monoclinic hafnium oxide, V_O–H_i, 4-coordinate O site, mean O–Hf bond length 2.20 Å, spin-only moments 0 μB (charge -1) and 1 μB (charge -2)
functional: DD-r2SCAN
remark: the host also self-traps holes; such values missed their lab check
emission linewidth at 0 K for hole capture by the -2 charge state: 0.47 eV

4H-silicon carbide, N_C–N_i, C site with quasi-cubic stacking, spin magnetic moments of 1 μB in the +1 charge state and 0 μB in the 0 charge state, with the 0 state in a metastable atomic configuration
functional: DD-r2SCAN
remark: it has rearranged away from the named sites; such values missed their lab check
emission bandwidth at 0 K for electron capture by a center of charge +1: 0.34 eV